Substitutional In on the Sc site (InSc) in BaSc2S3 (P-3m1) (1 out of 8) was studied in DFT-r2SCAN, where its ΔE_sub equals 3.58 eV.